First-principles data

According to r²SCAN, the Ni2Pd4CuAu(101) surface [No. 123] has a work function Φ of 4.75 eV. According to r²SCAN, the CoPd5Si3(010) surface [No. 38] has a work function Φ of 4.70 eV. According to r²SCAN, the Nb2Fe(101) surface [No. 139] has a work function Φ of 3.34 eV. At the r²SCAN level, the Sm2CrNiSi4(105) surface [No. 59] shows a work function Φ of 3.96 eV. According to r²SCAN, the Na2Mg3Pb2(001) surface [No. 112] has a work function Φ of 2.91 eV. According to r²SCAN, the Mn2Co3Ga(010) surface [No. 65] has a work function Φ of 4.59 eV. According to r²SCAN, the V5Fe10Ga4Ge(110) surface [No. 87] has a work function Φ of 4.23 eV. At the r²SCAN level, the Cr3Si-type triniobium aluminide(210) surface shows a work function Φ of 4.09 eV. At the r²SCAN level, the Pa2ZnSi2(211) surface [No. 127] shows a work function Φ of 3.64 eV. At the r²SCAN level, the W2MnB2(061) surface [No. 65] shows a work function Φ of 4.76 eV. According to r²SCAN, the NbMoMn4InSn(113) surface [No. 123] has a work function Φ of 4.19 eV. At the r²SCAN level, the Ni3Pd4Ag(104) surface [No. 123] shows a work function Φ of 4.69 eV. According to r²SCAN, the (0001) surface of MgVMo3N6 [P-6c2] has a work function Φ of 2.87 eV. At the r²SCAN level, the Sc3Ru4Zn5(0001) surface [No. 164] shows a work function Φ of 3.39 eV. According to r²SCAN, the CuAl2-type dichromium boride(112) surface (non-spin-polarized) has a work function Φ of 4.03 eV. As measured, Cr2B (Fddd) has a work function of 2.46 eV (extrapolated to 0 K from linear high-temperature dependence). At the r²SCAN level, the FePd2Au(100) surface [No. 139] shows a work function Φ of 4.70 eV. According to r²SCAN, the (151) surface of TiGeSi [Cmcm] has a work function Φ of 4.41 eV. At the r²SCAN level, the Cr2CoP3(101) surface [No. 62] shows a work function Φ of 4.77 eV. At the r²SCAN level, the TiV2N3(01-11) surface [No. 164] shows a work function Φ of 3.19 eV. According to r²SCAN, the TiCu2Au(100) surface [No. 59] has a work function Φ of 4.57 eV. At the r²SCAN level, the Mn2CoAl(210) surface [No. 136] shows a work function Φ of 3.98 eV. At the r²SCAN level, the Sm2Co2Si2B(001) surface [No. 12] (non-spin-polarized) shows a work function Φ of 2.79 eV. At the r²SCAN level, the FeGa(110) surface [No. 123] shows a work function Φ of 4.50 eV. At the r²SCAN+rVV10 level, the Sr2Sb(110) surface [No. 139] shows a work function Φ of 2.00 eV. According to r²SCAN, the dinickel silicide(100) surface [No. 62] (non-spin-polarized) has a work function Φ of 4.83 eV. As measured, Ni2Si (Pnma) has a work function of 4.94 eV. According to r²SCAN, the Zr2Nb4Mn7(0001) surface [No. 166] has a work function Φ of 3.24 eV. According to r²SCAN, the WMnB(103) surface [No. 69] has a work function Φ of 4.57 eV. According to r²SCAN, the Ba3BiO6(11-3) surface [No. 14] has a work function Φ of 4.92 eV. According to GGA-PBEsol, the (111) surface of Fe6Al2C [Fm-3m] has a work function Φ of 5.03 eV. According to r²SCAN, the (001) surface of ZrMn4Si2 [P42/mnm] has a work function Φ of 4.11 eV. According to r²SCAN+rVV10, the K2Hg3Sn2(11-20) surface [No. 166] has a work function Φ of 2.82 eV. According to r²SCAN, the (10-13) surface of ScNi3H [P63/mmc] (no spin) has a work function Φ of 3.98 eV.